Formula, Space group, System, Theory, Remark, Result
cubic Co4Be3Si, Im-3m, "(110)-oriented surface, ISPIN = 1", r2SCAN meta-GGA, -, surface energy γ 2.97 J/m^2
ScC, Pmmn, -, r2SCAN meta-GGA, -, shear elastic modulus 97 GPa; Young's modulus (Y) 241 GPa
La2Ir3Al, R-3m, -, r2SCAN meta-GGA, -, volume per atom 19.2 Å^3/atom
rhombohedral Cr2Te2Se, R-3m, -, r2SCAN+rVV10, -, formation energy per atom -0.53 eV per atom
orthorhombic Lu4Be3O9, Pnn2, -, r2SCAN0, -, calculated direct gap Eg^dir 7.03 eV; crystal density 7.47 g/cc; energy relative to competing phases 169 meV per atom
tetragonal LiNbGa2, P4/mmm, -, r2SCAN meta-GGA, -, volume per atom 15.0 Å^3/atom
trigonal Be18Al3CrO24, P-31m, -, r2SCAN+U, the magnetic order is undecided, total magnetic moment per atom 0.07 μ_B/atom
orthorhombic DyGaSn, Cmcm, (041)-oriented surface, r2SCAN meta-GGA, -, surface energy γ 0.72 J/m^2
Ba3Au2Al2O5, I213, temperature: 300, r2SCAN meta-GGA, -, c-axis lattice thermal conductivity at 300 K from the Boltzmann transport equation with r2SCAN 1.06 W/(m·K)
orthorhombic CsRb2Hf3Ge3TaO16, Cmc21, (001)-oriented surface, r2SCAN meta-GGA, -, surface energy γ 0.67 J/m^2
eta-carbide-type Ti3Cu3O, -, start: r²SCAN, G0W0 from r2SCAN, -, hot-electron lifetime at 2 eV (G0W0) 3.0 fs; inelastic mean free path (IMFP) of 2 eV electrons from G₀W₀ 0.3 nm; G0W0 hole lifetime at 2 eV 5.8 fs; inelastic scattering length of holes at 2 eV in the G0W0 approximation 0.5 nm; inelastic mean free path (IMFP) of 5 eV electrons from G₀W₀ 0.3 nm
hexagonal ScNi2Si, P63/mmc, -, r2SCAN meta-GGA, -, formation energy per atom -0.75 eV per atom
monoclinic BaSeO3, Cc, -, r2SCAN meta-GGA, -, volume per atom 16.8 Å^3/atom
tetragonal Si16BC14N, P-42m, -, r2SCAN meta-GGA, -, shear elastic modulus 197 GPa; Young's modulus (Y) 455 GPa
cubic Ba2TaNbO6, Fm-3m, -, r2SCAN meta-GGA, -, shear elastic modulus 95 GPa; Young's modulus (Y) 238 GPa
tetragonal Nb3Re4Al2, I4/mmm, -, r2SCAN meta-GGA, -, formation energy per atom -0.37 eV per atom
triclinic Y6BeI12, P-1, -, r2SCAN meta-GGA, -, crystal density 4.54 g/cc; energy relative to competing phases 77 meV per atom; cohesion energy 3.64 eV per atom
rhombohedral Li2HfTiRhIrGeSi, R3m, temperature: 300, "Boltzmann equation in PET-OMat, on a structure that the potential relaxed and DFT didn't", -, "relative coherence contribution to the lattice thermal conductivity at 300 K (BTE, machine-learned potential) 1.94 %; Γ_4ph/Γ_total of heat-carrying modes (300 K, BTE, ML potential) 4.0 %; phonon mean free path at 50% cumulative lattice thermal conductivity at 300 K (BTE, machine-learning potential) 54.5 nm; lattice contribution to the a-axis thermal conductivity at 300 K (MLFF + BTE) 9.30 W/(m·K); lattice thermal conductivity κb at 300 K from BTE calculations with an ML potential 9.30 W/(m·K); c-axis phonon thermal conductivity κph at T = 300 K (Boltzmann transport equation, MLFF) 6.81 W/(m·K)"
rhombohedral MoO3, R3c, gap: G0W0, "the Bethe-Salpeter equation (on r2SCAN's bands, from G0W0's gap)", -, calculated excitation energy of the lowest bright exciton (using the G0W0 quasiparticle gap) 3.57 eV
hexagonal Li2RuSi3, P63/mmc, -, r2SCAN meta-GGA, -, shear elastic modulus 65 GPa; Young's modulus (Y) 163 GPa
cubic Os2TiAl, Fm-3m, (210)-oriented surface, r2SCAN meta-GGA, -, surface energy γ 2.98 J/m^2
orthorhombic BaPb3Fe2Nb2O12, Pmn21, -, r2SCAN+U, -, maximum on-site magnetic moment 3.90 Bohr magnetons; μ0M 0.00 T; ferromagnetic stabilization energy relative to the lowest competing magnetic order -174 meV per magnetic atom
tetragonal ZnGa2SnN4, I-42m, -, HSE06 hybrid DFT, -, volume per atom 12.4 Å^3/atom
Nb5C4N, R3m, -, r2SCAN meta-GGA, -, "spread of SC gap Δ(k) over the FS, r2SCAN 53 %; clean-limit coherence length (r2SCAN) 15 nm; λL (clean limit) 77 nm; electron–phonon coupling constant times mean square phonon energy in r2SCAN 1261 meV²; r2SCAN logarithmically averaged phonon energy ħω_log 20.4 meV"